triclinic ordered RuAl0.75In2.25 [P1, #1]; PET-OMAD-S (machine-learned potential); aggregate shear-wave velocity VS: 2.682 km s⁻¹; Debye temperature from elastic wave velocities: 323.9 K
tetragonal Ni3Pd [I4/mmm, #139]; HSE06; aggregate shear-wave velocity VS: 2.521 km s⁻¹; Debye temperature from elastic wave velocities: 363.3 K
ZrTa2VSi2 [Cm]; PBEsol; aggregate shear-wave velocity VS: 3.437 km s⁻¹; Debye temperature from elastic wave velocities: 452.4 K
monoclinic Co2Ni4Pt3 [C2/m, #12]; EAM (force field); aggregate shear-wave velocity VS: 2.018 km s⁻¹; Debye temperature from elastic wave velocities: 294.1 K